DFT results

1. hexagonal CaMn6As4 (P-6m2), neutral Ca on the As site (Ca_As) (9-fold site), 33-atom cell, from the pure elements: PBEsol (remark: not the ground state) formation energy 6.04 eV
2. cubic V6MoAl (Pm-3), neutral vacancy on the Mo sublattice (v_Mo), 32-atom cell, from the pure elements: r2SCAN formation energy 3.04 eV
3. hexagonal Ca2AgZn2P3 (P63/mmc), neutral P on the Ag site (P_Ag), 48-atom cell, from the pure elements: r2SCAN formation energy 1.12 eV
4. orthorhombic Y5Co2Cu (Fmmm), neutral interstitial B atom (B_i), 32-atom cell, from the pure elements: PET-OMat-S (machine-learned potential) formation energy 0.24 eV
5. hexagonal W3Se2Te4 (P-6m2), neutral vacancy on the W sublattice (V_W) (next to 6 Te), 36-atom cell, from the pure elements: HSE06 (remark: doubtful: it includes the strain energy of another functional's geometry) formation energy 2.79 eV
6. VMo2TaS8 (P3m1), neutral S vacancy (site 6 of 8), 36-atom cell, from the pure elements: HSE06+D3(BJ) (remark: doubtful: it includes the strain energy of another functional's geometry) formation energy 3.52 eV
7. trigonal Pb6S2Se3Te (P-3m1), neutral S self-interstitial (S_i), 36-atom cell, from the pure elements: HSE06 formation energy 1.47 eV
8. monoclinic Hf3ZrC2N2 (C2/m), neutral vacancy on the Hf sublattice (V_Hf) (next to 2 C and 4 N), 32-atom cell, from the pure elements: HSE06 (remark: doubtful: it includes the strain energy of another functional's geometry) formation energy 4.56 eV
9. orthorhombic vanadium(V) oxide (Fdd2), neutral vacancy on the O sublattice (v_O) (site 3 of 3), 28-atom cell, O-rich: MS2 (remark: doubtful: it includes the strain energy of another functional's geometry) formation energy 1.77 eV
10. hexagonal Ca3InN3 (P63/m), neutral vacancy on the In sublattice (V_In), 28-atom cell, from the pure elements: r2SCAN formation energy 3.51 eV
11. TiTa2NbC3 (R3m), neutral Ta-on-Nb antisite, 28-atom cell, from the pure elements: BLYP (remark: doubtful: it includes the strain energy of another functional's geometry) formation energy -0.04 eV
12. rhombohedral Mg4Rh3Ni (R-3m), neutral Rh on the Ni site (Rh_Ni), 32-atom cell, from the pure elements: PBEsol formation energy -0.36 eV
13. monoclinic Hf3WAl8 (Cm), neutral vacancy on the Hf sublattice (V_Hf) (next to 12 Al, 1 Hf and 3 W), 36-atom cell, from the pure elements: HSE06 (remark: doubtful: it includes the strain energy of another functional's geometry) formation energy 2.41 eV
14. monoclinic Ti7MoCN3 (Cm), neutral Mo self-interstitial (Mo_i), 36-atom cell, from the pure elements: LDA (remark: doubtful: it includes the strain energy of another functional's geometry) formation energy 3.06 eV
15. Pb2SnSe2Te (P-3m1), neutral Pb vacancy, 24-atom cell, from the pure elements: MS2 (remark: doubtful: it includes the strain energy of another functional's geometry) formation energy 1.22 eV
16. orthorhombic Cd2Zn2S3Se (Amm2), neutral Se on the S site (Se_S) (site 1 of 2), 32-atom cell, from the pure elements: PBEsol formation energy 0.26 eV
17. tetragonal LaCoSb2 (P4/nmm), neutral vacancy on the La sublattice (V_La), 32-atom cell, from the pure elements: PET-OMat-S (machine-learned potential) formation energy 3.80 eV
18. SrCa2WN4 (Pmn21), neutral N vacancy (site 1 of 3), 32-atom cell, from the pure elements: HSE06 (remark: doubtful: it includes the strain energy of another functional's geometry) formation energy 3.35 eV
19. hexagonal BaRh6Ge4 (P-6m2), neutral vacancy on the Rh sublattice (V_Rh) (12-fold site), 33-atom cell, from the pure elements: HSE06 (remark: doubtful: it includes the strain energy of another functional's geometry) formation energy 1.31 eV
20. monoclinic Sn4Si4CGe7 (Pm), neutral vacancy on the Si sublattice (V_Si) (site 3 of 4), 32-atom cell, from the pure elements: LDA (remark: doubtful: it includes the strain energy of another functional's geometry) formation energy 1.64 eV
21. rhombohedral Sc8Bi3AsTe4 (R-3m), neutral Bi on the Te site (Bi_Te) (site 2 of 2), 32-atom cell, from the pure elements: r2SCAN formation energy 0.92 eV
22. hexagonal TiCrIr6 (P-6m2), neutral Cr on the Ir site (Cr_Ir) (site 1 of 2), 24-atom cell, from the pure elements: r2SCAN (remark: doubtful: the cells may be in different spin or electronic states, so their differences needn't come from the stated change) formation energy 0.26 eV
23. trigonal In2GaAlAs4 (P3m1), neutral vacancy on the In sublattice (V_In) (site 2 of 2), 32-atom cell, from the pure elements: r2SCAN (remark: doubtful: it includes the strain energy of another functional's geometry) formation energy 3.27 eV
24. tetragonal La2YGaN (P4/mmm), neutral Y self-interstitial (Y_i), 30-atom cell, from the pure elements: PBEsol (remark: doubtful: the cell's symmetry or starting geometry may have kept it from a lower structure) formation energy 3.19 eV